Simulation summary

*SiClN(CH<sub>3</sub>)<sub>2</sub> → *SiN(CH<sub>3</sub>)<sub>2</sub> + *Cl on t-MoSi<sub>2</sub>(112) (tetragonal phase, Si-terminated) | harmonic transition-state theory on r²SCAN+rVV10//rev-vdW-DF2 (remark: the same calculation in rev-vdW-DF2 missed its lab check on barriers) | decadic logarithm of the forward rate coefficient in s⁻¹ at 200 °C: 6.9 | decadic logarithm of the forward rate coefficient in s⁻¹ at 300 °C: 8.0 | decadic logarithm of the forward rate coefficient in s⁻¹ at 400 °C: 8.7 | log10 of the reverse rate constant in s⁻¹ at 300 °C, per site at unit coverages: 7.5
near-interface Si dangling bond (back bonds: 2 Si, 1 O) in HfSiO<sub>4</sub> on Si(001), 0.7 Å deep in Si, interface 1, top HfSiO<sub>4</sub>/Si(001) interface | DFT (r2SCAN) (remark: one site in one model; shallow levels aren't counted) | stable defect charge at E<sub>F</sub> − E<sub>V</sub> = 0, with E<sub>V</sub> that of Si: 1 e | stable defect charge at the n-type limit of the Si gap (E<sub>F</sub> = E<sub>CBM</sub>): 0.00 e
SiH<sub>3</sub>SiH<sub>2</sub> adsorbed on the (111) facet of NiSi<sub>2</sub> with Si as the terminating layer | RPBE//rev-vdW-DF2 (remark: the same calculation in rev-vdW-DF2 missed its lab check) | reaction energy of formation from gaseous SiH<sub>4</sub> and gaseous H<sub>2</sub>: -0.15 eV
the gas-phase dissociative electron attachment e⁻ + HfMe → Hf + CH3⁻ | CCSD(T)//ωB97X-D3(BJ) (remark: not checked against measurements; an atom's spin-orbit lowering may be too small) | thermodynamic threshold energy at 0 K: 2.91 eV
the aqueous cleavage of the Si-N bond of Si(OH)3-NH2 (a cluster model of silicon nitride) by H3PO4 with H3O⁺, 3 further explicit waters, etchant at 1 mol/L, its parts already together, associative path | LC-ωPBE-D3(BJ)/SMD//B3LYP-D4 (remark: this method missed its lab check; ωB97M-V's Si-N barriers are far below those from measured etch rates) | Gibbs free energy barrier at 25 °C (largest rise from the reactants or any preceding minimum): 28.7 kJ mol⁻¹ | log10(k<sub>Eyring</sub>/s⁻¹) per bond at 25 °C with 1 mol/L pre-associated etchant: 7.8
amorphous Si<sub>3</sub>N<sub>4</sub> surface with 4.3 NH<sub>2</sub> and 4.3 NH groups per nm², Ru atom (bonded to 4 O, and to N of the surface) of intact adsorbed RuO4, coverage = 0.86/nm2 | PBEsol ΔSCF on r²SCAN+rVV10 geometries (remark: its lab check passed, but had no case like this; one small patch, and a learned potential made the glass; the surface is metastable, as it has a lower form; its calibration, in a metal, may not carry over; a bond of the surface opens; less sure, as electrons probably drifted into a level that the hole pulls down; functionals disagree widely; less sure for a transition metal in a compound) | Ru 3d5/2 binding energy (referenced to the vacuum level of the adsorbate-free surface, calibrated to one measured line): 287.50 eV
indium zinc oxide (amorphous, 1 In per 2 Zn), Zn atom (bonded to 4 O; 3.92 Å from the defect) at interstitial H (charge -1; as H on metal; nearest metals Zn at 1.6 Å, Zn at 1.8 Å, Zn at 2.3 Å, Zn at 3.1 Å and In at 3.3 Å) | DFT (r2SCAN) (remark: not checked against measurements; a learned potential made the glass; usually not the lowest form at this charge; includes a lasting rearrangement of the glass; without the cell's charged background, about 0.2 eV higher per unit of positive charge; with the core hole its sign may differ) | initial-state contribution to the Zn 1s binding energy shift from the average over Zn atoms in the defect-free film: -0.14 eV | initial-state Zn 1s core-level binding energy shift relative to the same atom in the defect-free structure: -0.09 eV
reaction Ti(N(CH3)2)2* → Ti(N(CH3)2)* + N(CH3)2* on Si/Ti-terminated C54-TiSi2(131) (axes a < b < c) | RPBE//rev-vdW-DF2 | activation barrier relative to the adsorbed reactant: 1.66 eV
amorphous TiO<sub>2</sub> surface with an OH density of 4.1 nm⁻², reaction butanal → C4H7O* + H* (as an enolate), 1.46 nm² supercell | rev-vdW-DF2//r²SCAN+rVV10 (remark: not checked against measurements; one patch of a glass that a learned potential made) | ΔE<sub>rxn</sub> (separated reactants → adsorbed products, surface annealed): -0.52 eV
Y,Nb-codoped polar orthorhombic ZrO<sub>2</sub> (Pca2₁) with 12.5% Y and 12.5% Nb on the cation sites, 0 GPa, Zr<sub>24</sub>Y<sub>4</sub>Nb<sub>4</sub>O<sub>64</sub> quasirandom supercell, single configuration | r²SCAN+rVV10 | mass per unit volume: 5.980 g/cm^3 | effective frequency of the polar phonons: 289 cm-1
a-In–Ga–Zn–O with cation ratio In:Ga:Zn = 10:1:1, O atom (bonded to 3 In and 1 Zn; 3.42 Å from the defect) at an O vacancy (charge +2; the missing O was bonded to 3 In; nearest metals In at 2.4 Å, In at 2.6 Å, In at 2.9 Å, In at 2.9 Å and Zn at 3.2 Å) | DFT (r2SCAN) (remark: not checked against measurements; a learned potential made the glass; without the cell's charged background, about 0.2 eV higher per unit of positive charge; with the core hole its sign may differ) | initial-state contribution to the O 1s binding energy shift from the average over O atoms in the defect-free film: 0.53 eV | initial-state O 1s core-level binding energy shift relative to the same atom in the defect-free structure: 0.21 eV
an O vacancy in amorphous In-Ga-Zn oxide (In:Ga:Zn = 2:3:1), mean over sites | DD-PBE0 + transition-state theory with r²SCAN prefactors (remark: a learned potential made the glass; not checked against measurements) | log10 of the vacancy hop rate (s⁻¹), lowest-barrier hop, charge state +2, 100 °C: 4.1 | log10 of the vacancy hop rate (s⁻¹), lowest-barrier hop, charge state +2, 250 °C: 6.6 | log10 of the vacancy hop rate (s⁻¹), lowest-barrier hop, charge state +2, 400 °C: 8.0
amorphous SiO<sub>2</sub> surface with an OH density of 4.1 nm⁻², reaction O-H* + Ru(tmm)(CO)3 → O-Ru(CO)3(tmm·H)* (Ru(tmm)(CO)3 = tricarbonyl(trimethylenemethane)ruthenium) at a full inhibitor layer of trimethoxy(phenyl)silane (bound by SiPh(OMe)3 + H* → SiC8H11O2* + CH4O; 2.1 per nm²), less one molecule per cell,, 1.45 nm² supercell | HSE06-D3(BJ)//r²SCAN+rVV10 (remark: not checked against measurements; one patch of a glass that a learned potential made; the reference layer relaxed to a lower form; the slab has a lower form) | adsorbed-product state energy with respect to the isolated reactants: -0.55 eV
isolated neutral O–Cl atom pair, lowest state found, referenced to the free atoms | scalar-relativistic PBE0 (remark: not checked against measurements) | two-body interaction energy at 0.8 Å separation: 68.14 eV | two-body interaction energy at 0.9 Å separation: 35.47 eV | two-body interaction energy at 1 Å separation: 17.27 eV | two-body interaction energy at 1.1 Å separation: 7.228 eV | two-body interaction energy at 1.2 Å separation: 1.796 eV | two-body interaction energy at 1.3 Å separation: -1.021 eV
bare TiN(100), reaction RuCp2 → C10H9Ru* + H* (by C-H scission, on the surface's metal atoms; RuCp2 = bis(cyclopentadienyl)ruthenium) at a full inhibitor layer of bis(dimethylamino)dimethylsilane (bound by SiMe2(NMe2)2 → SiC4H12N* + C2H6N*; 1.1 per nm²), less one molecule per cell,, 1.78 nm² cell | r²SCAN+rVV10 (remark: not checked against measurements; an unconfirmed saddle) | ΔE<sub>TS</sub> (vs. separated reactants): 0.14 eV | activation energy E<sub>a</sub> referenced to the adsorbed state: 0.99 eV | increase in TS energy caused by the inhibitor, relative to the uninhibited surface, each at its best site: -0.60 eV
aqueous [Pd(NH3)3(H2O)]²⁺, square planar, singlet | ωB97M-V/SMD//B3LYP-D4 with 12 explicit outer waters | combined IAO charge of all outer-sphere H2O molecules: 0.33 e
Sb in place of one Mo atom 0.6 Å below the Si-terminated Mo3Si(110) surface, Sb relaxes off the site | BEEF-vdW on rescaled rev-vdW-DF2 geometries (remark: the same calculation in rev-vdW-DF2 missed its lab check on pure metals) | substitution energy E<sub>sub</sub> with SbH<sub>3</sub> gas minus 3/2 H<sub>2</sub> as the Sb reservoir and solid Mo as the Mo reservoir: -0.72 eV | energy change on moving the impurity to this site from an equivalent site 4.1 Å below the surface: -2.38 eV
amorphous Al<sub>2</sub>O<sub>3</sub> capped with amorphous HfO<sub>2</sub>, Hf atom (bonded to 6 O at 1.90 to 2.28 Å; 2.0 Å from the defect's centre; 0.4 Å into the amorphous HfO2 from the interface) at an O vacancy (charge +2; 0.5 Å into the amorphous Al2O3 from the interface) in a stack | PBEsol ΔSCF on HSE06 geometries (remark: atoms' shifts narrowly missed their lab check; one small model of the interface; includes a wider rearrangement of the stack; the frozen core made Hf's shifts 21% too large in test molecules) | Hf 4f core-level shift with respect to the mean binding energy in the interior of a-HfO<sub>2</sub> without the defect: 0.55 eV | initial-state contribution to the Hf 4f core-level shift relative to the mean line position inside defect-free amorphous HfO<sub>2</sub>: 0.40 eV | screening contribution to the Hf 4f binding-energy shift with respect to the average inside the a-HfO<sub>2</sub> without the defect: 0.15 eV
Si(111), with one H on each top Si atom, etch step (*Si)3SiH + H2O(g) + H2O(g) → (*Si)3Si(OH) + H2(g) + H2O(g) (H2O replacing H, with a second H2O as the proton's relay), 1.15 nm² cell | transition-state theory on HSE06-D3(BJ)//r²SCAN+rVV10 (remark: r2SCAN+rVV10 missed its lab check on barriers) | log10 k<sub>ads</sub>→TS (s⁻¹) at 25 °C, adsorbed state as reactant: -9.0 | log10 k<sub>ads</sub>→TS (s⁻¹) at 250 °C, adsorbed state as reactant: -1.0 | log10 k<sub>ads</sub>→TS (s⁻¹) at 600 °C, adsorbed state as reactant: 3.2
elementary step CH<sub>2</sub>C* + * → CHC* + H* on Mo(110) | rev-vdW-DF2 (remark: the saddle is mainly another motion than the bond's breaking) | r(C···H) of the scissile bond in the transition structure: 1.19 Å | ν‡ (magnitude of the imaginary frequency, fixed slab): 138 cm-1 | net Bader charge of the adsorbate at the transition state: -1.20 e | E<sub>ZPE</sub>(TS) − E<sub>ZPE</sub>(IS): -0.03 eV
TiO<sub>2</sub> in the rutile structure with Ti partially replaced by B and Ta (1 and 1, respectively, in 8 formula units), minimum-energy configuration among those examined, no residual stress, sp. gr. P1, rutile parent-cell axes (a ≤ b) | DFT-PBEsol (remark: not checked against measurements; the cell is polar, so this may be a frozen ferroelectric's response; undoped rutile TiO2 comes out much too soft; includes local shifts around the defects) | ionic polarisation using formal charges: 24.2 μC/cm2
H_i in the interfacial region of Si<sub>4</sub>O<sub>5</sub>N<sub>2</sub> on Si(001), 0.4 Å into the Si from interface 2, bonded to 1 Si at charge +1, bonded to 1 Si at charge -1, Fermi level at the VBM of Si, against H2 molecules | HISS (remark: one site in one model; not checked against measurements) | formation energy of the defect with charge q = +1: -0.22 eV | formation energy of the defect with charge q = 0: 0.92 eV | formation energy of the defect with charge q = -1: 2.29 eV
*C<sub>2</sub>H<sub>5</sub> → *CH<sub>3</sub> + *CH<sub>2</sub> on the Al-terminated (110) facet of Al<sub>3</sub>Ta | r²SCAN+rVV10//rev-vdW-DF2 (remark: not checked against measurements) | ΔE of reaction with adsorbates at infinite separation: 0.21 eV
GaN (wurtzite), Zn content 12.5% and Mo content 4.17% of cation sites, cell and ions relaxed to zero stress, one Ga<sub>40</sub>Zn<sub>6</sub>Mo<sub>2</sub>N<sub>48</sub> SQS cell, single ferroelectric domain | DFT (r2SCAN) (remark: the same calculation in r2SCAN+rVV10 missed its lab check) | piezoelectric charge coefficient (d33): 2.9 pm/V | piezoelectric charge coefficient (d31): -1.4 pm/V | piezoelectric charge coefficient (d15): -2.5 pm/V | d33,f (clamped film, along c): 2.11 pm/V